DFT results

crystal  symmetry  method  result
Rb2LiInF6  Fm-3m  WC  lowest zone-center optical phonon frequency (negative if imaginary) 99.37 1/cm
Co2PbGe2  P-3m1, No. 164  GGA-PBEsol  theoretical electronic band gap 0.00 eV